HSE06 on r2SCAN geometries run on a-InGaZnO4 model prepared by cooling at 3 K/ps, Ga atom (bonded to 4 O at 1.83 to 1.89 Å), defect-free, quenched sample 5 (remark: such values missed their lab check; a learned potential made the glass) finished: ⁷¹Ga quadrupole coupling constant (C_Q) = -16.4 MHz